Calculated properties

1. Ba2Ca(BO3)2 (space group C2/m), K_Ba center: r²SCAN with HSE06 band edges (remark: further charges may be stable) zero phonon line (electron capture at charge 0) 4.68 eV, relaxation energy (electron capture at charge 0) 1.09 eV, mean phonon energy (electron capture at charge 0) 80 meV, lower bound on the Huang Rhys factor (electron capture at charge 0) 13.6, classical barrier to nonradiative capture (electron capture at charge 0) 2.96 eV, emission peak if radiative (electron capture at charge 0) 3.59 eV
2. L-Mg2NF, (001) facet, Mg termination above NF, from the bulk band edges: HSE06 ionization energy 4.71 eV
3. alpha-Hg3S2Cl2, (100) facet, a half layer of Cl termination above a half layer of Hg, a half layer of Cl and Hg, from the bulk band edges: r²SCAN+rVV10 ionization energy 7.27 eV
4. Sc0.233Zr0.767N (space group Fm-3m), chemically disordered alloy: r2SCAN (remark: Its Zr was calculated without spin, though such an ion may have a moment. In our three tests the state with spin was the lower, so these values may be a wrong state's) energy of formation -2.02 eV/atom
5. zinc-blende indium arsenide (space group F-43m), Cr_i center, at the allowed chemical potentials that minimize its formation energy: r²SCAN+rVV10 with HSE06 band edges (remark: further charges may be stable) formation energy with Fermi level in mid gap 1.04 eV
6. MgZn2-type ZrOs2, (0001) facet, a half layer of Zr termination above 3 Os: r2SCAN work function 3.66 eV
7. monoclinic HfO2 (space group P21/c), Ca on Hf's site next to Ti on Hf's site: r2SCAN (remark: the host may rearrange around Ca_Hf–Ti_Hf(0)) metastable transition level above valence band (0/-1) 0.54 eV
8. thoreaulite (SnTa2O6), V_O center, Wyckoff position 8f (0.07, 0.08, 0.59): r²SCAN with HSE06 band edges (remark: further charges may be stable) transition level above valence band (+2/+1) 1.76 eV, transition level below conduction band (+2/+1) 1.28 eV, transition level above valence band (+1/0) 1.85 eV, transition level below conduction band (+1/0) 1.19 eV
9. Ba2PtO3 (space group Immm), (110) facet, Ba2PtO2 termination above O, from the bulk band edges: HSE06 electron affinity 1.87 eV
10. RbH2I (space group Pmmn): r²SCAN+rVV10 volume 26.9 Å³/atom
11. Ni5AlSe2 (space group I4/mmm): r²SCAN+rVV10 volume 14.4 Å³/atom
12. SrCu2O3 (space group Cmmm), (111) facet, O termination above Cu: r2SCAN outer atoms move out from slab middle (O) -0.25 Å